chalcopyrite silver gallium telluride was studied in r²SCAN, where its modulus of elasticity in shear equals 18 GPa and its modulus of elasticity in tension equals 47 GPa. Within r2SCAN+rVV10 with HSE06 band edges, a Cr2O3(0001) (R-3c)/MoSe2(0001) (P63/mmc) junction is found to have an E_v(Cr2O3) - E_v(MoSe2) of -1.03 eV and an E_c(Cr2O3) - E_c(MoSe2) of 2.11 eV. the In0.6875Al0.25Ga0.0625As0.5P0.5/In0.4375Al0.5625As interface (substrate: InP(001)) was studied in HSE06 + spin-orbit coupling, where its E_c(In0.4375Al0.5625As) - E_c(In0.6875Al0.25Ga0.0625As0.5P0.5) equals 0.193 eV, its E_v(In0.6875Al0.25Ga0.0625As0.5P0.5) - E_v(In0.4375Al0.5625As) equals -0.0232 eV, its computed band gap of In0.6875Al0.25Ga0.0625As0.5P0.5 equals 1.36 eV and its computed band gap of In0.4375Al0.5625As equals 1.53 eV. a film of AuZn(100) (Pm-3m) on BaAgP(10-10) (P63/mmc), fit 2 was studied in r2SCAN+rVV10 with HSE06 band edges (remark: this method failed a lab check: a barrier's change between two metals on one substrate), where its electron Schottky barrier equals 0.461 eV and its hole Schottky barrier equals 0.274 eV. amorphous SiO2/HfO2 with an oxide layer of 50% Al and 50% Ti was studied in r²SCAN (remark: a learned potential made the glass), where its shift in threshold voltage equals -0.034 V, its Δt (thickness added to the stack) equals 2.21 angstrom and its energy per cation with respect to the bulk crystalline oxide equals 0.295 eV. Within r2SCAN+rVV10, the Pt2Si(112) (I4/mmm)/K2O(111) (Fm-3m) interface (remark: this method failed a lab check: work of separation) is found to have a work of separation W_sep of 0.670 J m⁻². Within r2SCAN+rVV10 with HSE06 band edges, a film of Pt2B(10-10) (P63/mmc) on AgInS2(103) (I-42d) (remark: this method failed a lab check: a barrier's change between two metals on one substrate) is found to have an electron Schottky barrier of 0.434 eV and a hole Schottky barrier of 1.02 eV. Within r2SCAN+rVV10, the Ni2Ge(101) (Pnma)/BaTi2O5(10-1) (C2) interface (remark: this method failed a lab check: work of separation) is found to have a work of separation W_sep of 1.45 J m⁻². Within r2SCAN+rVV10, the Ta5Si3(101) (I4/mcm)/LiNbO2(0001) (P63/mmc) interface is found to have a shortest distance across the interface of 2.06 angstrom and an interface dipole (ID) of 3.02 eV. Within r2SCAN+rVV10 with HSE06 band edges, monolayer SnS on Ru(0001) (remark: the sheet didn't stay whole; this method failed a lab check: a barrier's change between two contacts, against spectra) is found to have an electron Schottky barrier of 0.880 eV and a hole Schottky barrier of 1.26 eV. Pm-3m CoGa(110) on F-43m AlAs(110) was studied in r2SCAN+rVV10 (remark: this method failed a lab check: work of separation), where its work of separation W_sep equals 1.60 J m⁻². a ZrO2(110) (Fm-3m)/SiO2(01-11) (P3221) junction, fit 2 was studied in r2SCAN+rVV10 with HSE06 band edges, where its E_v(ZrO2) - E_v(SiO2) equals 0.598 eV and its E_c(ZrO2) - E_c(SiO2) equals -2.27 eV. Cmcm SnSe(010) on Fd-3m Si(110), fit 2 was studied in r2SCAN+rVV10, where its work of separation W_sep equals 1.01 J m⁻², its shortest distance across the interface equals 2.32 angstrom and its interface dipole (ID) equals -0.881 eV. a Na2Se(111) (Fm-3m)/InP(111)B (F-43m) junction, fit 2 was studied in r2SCAN+rVV10 with HSE06 band edges, where its E_v(Na2Se) - E_v(InP) equals -1.30 eV and its E_c(Na2Se) - E_c(InP) equals 0.267 eV. a SrNiF6(10-10) (R-3m)/BaSe3(100) (P-421m) junction was studied in r2SCAN+rVV10 with HSE06 band edges, where its E_v(SrNiF6) - E_v(BaSe3) equals -2.94 eV and its E_c(SrNiF6) - E_c(BaSe3) equals -0.959 eV. a Pd3P2S8(0001) (P-3m1)/MoSe2(0001) (P63/mmc) junction was studied in r2SCAN+rVV10 with HSE06 band edges, where its E_v(Pd3P2S8) - E_v(MoSe2) equals -1.63 eV and its E_c(Pd3P2S8) - E_c(MoSe2) equals -0.513 eV.